Computed values

An O atom (bonded to 2 In and 1 Zn; to 3 In and 1 Zn without the defect; 2.66 Å from the defect) at an O vacancy holding one H (charge +1; as H on metal; the missing O was bonded to 4 In; nearest metals In at 2.2 Å, In at 2.3 Å, In at 2.5 Å, In at 2.5 Å and Ga at 3.5 Å) in a-InGaZnO4 (low density, 5.53 g/cc) was studied in r2SCAN (remark: not checked against measurements; a learned potential made the glass; without the cell's charged background, about 0.2 eV higher per unit of positive charge; with the core hole its sign may differ), where its O 1s binding energy shift in the initial-state approximation, relative to the O mean in the pristine film equals -0.01 eV and its initial-state O 1s core-level binding energy shift relative to the same atom in the defect-free structure equals 0.35 eV.